rev-vdW-DF2 in Quantum ESPRESSO on VASP's geometries run on bilayer of boron phosphide on MoSSe (Se-Mo-S from the bottom) in AbA Bc stacking, stacking listed bottom to top, anions in uppercase, layers strained to a common in-plane lattice constant (remark: not checked against measurements; a Janus layer's step is sensitive to this code's pseudopotentials) finished: potential step ΔV (upper minus lower vacuum) = -441.5 mV
HSE06-D3(BJ) on r2SCAN+rVV10 geometries run on monolayer PtSSe on monolayer HfS2, S-Pt-Se from the bottom, in AbC BcA stacking, stacking listed bottom to top, anions in uppercase, layers strained to a common in-plane lattice constant (remark: not checked against measurements) finished: potential step ΔV (upper minus lower vacuum) = 734.3 mV
HSE06-D3(BJ) on r2SCAN+rVV10 geometries run on antiparallel bilayer of H-WTe2 on PtS2 in AbC BaB stacking, stacking listed bottom to top, anions in uppercase, layers strained to a common in-plane lattice constant (remark: not checked against measurements) finished: potential step ΔV (upper minus lower vacuum) = 146.0 mV
HSE06-D3(BJ) on r2SCAN+rVV10 geometries run on AbC/AbC-stacked ZrSSe over PtSe2 (S, Zr and Se planes from the bottom up), stacking listed bottom to top, anions in uppercase, layers strained to a common in-plane lattice constant (remark: not checked against measurements) finished: potential step ΔV (upper minus lower vacuum) = 23.6 mV
HSE06-D3(BJ) on r2SCAN+rVV10 geometries run on 4-layer stack of GaSe in AbbA CaaC BccB CbbC stacking, sites labeled bottom to top, uppercase for anions and lowercase for cations (remark: not checked against measurements) finished: potential step ΔV (upper minus lower vacuum) = 31.0 mV, 2D electric polarization along the upward surface normal = 0.274 pC/m
rev-vdW-DF2 run on a bilayer of PtSSe (Se-Pt-S from the bottom) on H-MoTe2 in AbA BcA stacking, sites lettered from the bottom, anions in capitals, strained to a common lattice (remark: not checked against measurements) finished: potential step ΔV (upper minus lower vacuum) = -961.4 mV, frequency of the shearing vibration between rigid layers = 17.3 cm⁻¹, layer-breathing phonon frequency with the layers treated as rigid = 25.0 cm⁻¹
HSE06-D3(BJ) on r2SCAN+rVV10 geometries run on anti-aligned GeI2 bilayer in the AbC AcB registry, sites labeled bottom to top, uppercase for anions and lowercase for cations (remark: not checked against measurements) finished: potential step ΔV (upper minus lower vacuum) = 5.1 mV
HSE06-D3(BJ) on r2SCAN+rVV10 geometries run on bilayer of GaSe-type Ga2SSe (Se-Ga-Ga-S from the bottom) on SnS2 in AbC CbbC stacking, stacking listed bottom to top, anions in uppercase, layers strained to a common in-plane lattice constant (remark: not checked against measurements) finished: potential step ΔV (upper minus lower vacuum) = -217.0 mV
optB86b-vdW run on PtSSe over ZrS2 (Se, Pt and S planes from the bottom up) at the AbC AcB/AbC BaC midpoint stacking, stacking listed bottom to top, anions in uppercase, layers strained to a common in-plane lattice constant (remark: not checked against measurements) finished: potential step ΔV (upper minus lower vacuum) = -661.0 mV
HSE06-D3(BJ) on r2SCAN+rVV10 geometries run on an antiparallel bilayer of CdI2-type ZnBr2 on GaSe in AbbA CbA stacking, sites lettered from the bottom, anions in capitals, strained to a common lattice (remark: not checked against measurements) finished: potential step ΔV (upper minus lower vacuum) = 78.6 mV